Computed values

Ni-Ag-Al compound NiAgAl₂ (P4/mmm, tetragonal) | MACE-MPA-0 (machine-learned potential) | lowest optical phonon frequency at Γ (imaginary shown as negative) 69.40 1/cm
CoPt4Ni (P4/mmm) | DFT-r2SCAN | lowest optical phonon frequency at Γ (imaginary shown as negative) 63.59 1/cm
SnGe₄Si (I4̄m2, tetragonal) | DFT-PBEsol | lowest optical phonon frequency at Γ (imaginary shown as negative) 53.86 1/cm
V-Ru compound V₂Ru (Cmcm, orthorhombic) | MACE-MPA-0 (machine-learned potential) | lowest optical phonon frequency at Γ (imaginary shown as negative) 124.0 1/cm
Ca-Ag compound Ca₂Ag (P6̄2m, hexagonal) | PET-OMat-S (machine-learned potential) | lowest optical phonon frequency at Γ (imaginary shown as negative) 50.14 1/cm
Hf-Ti-Fe-Ir compound HfTiFeIr (F4̄3m, cubic) | MACE-MPA-0 (machine-learned potential) | lowest optical phonon frequency at Γ (imaginary shown as negative) 137.5 1/cm
Ru-Co-Ni compound RuCo₂Ni₂ (C2/m, monoclinic) | SevenNet-l3i5 (machine-learned potential) | lowest optical phonon frequency at Γ (imaginary shown as negative) 113.0 1/cm
Y-Au compound Y₃Au₅ (P6̄2m, hexagonal) | DFT-PBEsol | lowest optical phonon frequency at Γ (imaginary shown as negative) 31.42 1/cm
V-Al compound V₂Al₃ (P4₁32, cubic) | DFT-PBEsol | lowest optical phonon frequency at Γ (imaginary shown as negative) 113.6 1/cm
PtPd₅GeSi₂ (Amm2, orthorhombic) | SevenNet-l3i5 (machine-learned potential) | lowest optical phonon frequency at Γ (imaginary shown as negative) 44.61 1/cm
Zr4FeGa (P4/mcc) | DFT-PBEsol | lowest optical phonon frequency at Γ (imaginary shown as negative) 68.08 1/cm
Sr₂CuO₂ClI (I4mm, tetragonal) | DFT-PBEsol | lowest optical phonon frequency at Γ (imaginary shown as negative) 64.80 1/cm
BaIr2Sn2 (Fddd) | PET-OMAD-S (machine-learned potential) | lowest optical phonon frequency at Γ (imaginary shown as negative) 27.21 1/cm
Cd₂HgS₂Se (Cmc2₁, orthorhombic) | Stillinger-Weber (force field) | lowest optical phonon frequency at Γ (imaginary shown as negative) 67.29 1/cm
gold tin antimonide AuSnSb₂ (I4̄2d, tetragonal) | PET-MAD-S 1.6 (machine-learned potential) | lowest optical phonon frequency at Γ (imaginary shown as negative) 33.31 1/cm
Ti-Ta-Mo compound TiTa₄Mo₅ (P4/mmm, tetragonal) | EAM (force field) | lowest optical phonon frequency at Γ (imaginary shown as negative) 53.69 1/cm
Y-Rh-Au compound Y₅RhAu₄ (P4/mmm, tetragonal) | DFT-PBEsol | lowest optical phonon frequency at Γ (imaginary shown as negative) 30.07 1/cm
W-Mo-Ir-Ag compound WMoIrAg (Pmm2, orthorhombic) | DFT-PBEsol | lowest optical phonon frequency at Γ (imaginary shown as negative) 48.54 1/cm
Ti-Ir-Zn compound Ti₃Ir₂Zn₃ (P6̄2m, hexagonal) | MACE-MPA-0 (machine-learned potential) | lowest optical phonon frequency at Γ (imaginary shown as negative) 67.10 1/cm
palladium silver fluoride PdAgF₄ (P2₁/c, monoclinic) | SevenNet-l3i5 (machine-learned potential) | lowest optical phonon frequency at Γ (imaginary shown as negative) 25.83 1/cm
HfTiCu (I4mm) | PET-OMat-S (machine-learned potential) | lowest optical phonon frequency at Γ (imaginary shown as negative) 132.9 1/cm
Zr-Cu-Sn compound ZrCuSn (P6₃mc, hexagonal) | DFT-PBEsol | lowest optical phonon frequency at Γ (imaginary shown as negative) 86.18 1/cm
Al₅AsSb₄ (Imm2, orthorhombic) | DFT-PBEsol | lowest optical phonon frequency at Γ (imaginary shown as negative) 53.65 1/cm
hafnium zirconium molybdenum carbide HfZr₂MoC₄ (C2/m, monoclinic) | PET-OMat-S (machine-learned potential) | lowest optical phonon frequency at Γ (imaginary shown as negative) 113.8 1/cm